Computed values

Ca3Mn4Si4 (I-43m) | r2SCAN | net magnetic moment: 0.0 μB per atom
Eu2(SO4)3 (R-3c) | r2SCAN | net magnetic moment: 0.7 μB per atom
CaMnO3 (R-3) | r²SCAN+U | net magnetic moment: 0.0 μB per atom
Y2Ni3Ga5 (Ibam) | r2SCAN | net magnetic moment: 0.0 μB per atom
NaMgFeF6 (P321) | r²SCAN+U | net magnetic moment: 0.6 μB per atom
Mn2PdCuSb2 (R3m) | r2SCAN | net magnetic moment: 1.5 μB per atom
Rb2KPuF6 (C2/m) | r2SCAN | net magnetic moment: 0.5 μB per atom
Na2Ca3PaS6 (C2/m) | r2SCAN | net magnetic moment: 0.1 μB per atom
Cs3LiU2Te6 (C2/m) | r²SCAN+rVV10 | net magnetic moment: 0.3 μB per atom
GaV2O5 (P-1) | r²SCAN+U | net magnetic moment: 0.0 μB per atom
Na3In3CrBr8 (C2/m) | r²SCAN+U+rVV10 | net magnetic moment: 0.3 μB per atom
TiMnCo2 (P4/mmm) | r2SCAN | net magnetic moment: 1.2 μB per atom
VFePt14 (P4/mmm) | r2SCAN | net magnetic moment: 0.4 μB per atom
VNi2Rh (Pmmn) | r2SCAN | net magnetic moment: 0.0 μB per atom
EuPdPtAl2 (P4/nmm) | r2SCAN | net magnetic moment: 0.0 μB per atom
TlCuNpS3 (Cmcm) | r2SCAN | net magnetic moment: 0.5 μB per atom
Ba4Sr3Au (P4/mmm) | r2SCAN | net magnetic moment: 0.1 μB per atom
Ba2CrThTe7 (Pnma) | r²SCAN+rVV10 | net magnetic moment: 0.0 μB per atom
Na2Cu2MnSe4 (C2/m) | r2SCAN | net magnetic moment: 0.4 μB per atom
NaFe4Mo5O20 (P-1) | r²SCAN+U | net magnetic moment: 0.0 μB per atom
KMgMnCl5 (C2/c) | r²SCAN+U+rVV10 | net magnetic moment: 0.0 μB per atom
LiGdSn (P6_3mc) | r2SCAN | net magnetic moment: 0.0 μB per atom
Ni5O4(AsO4)2 (C2) | r²SCAN+U | net magnetic moment: 0.1 μB per atom
La3Co4Sn4 (C2/m) | r2SCAN | net magnetic moment: 0.0 μB per atom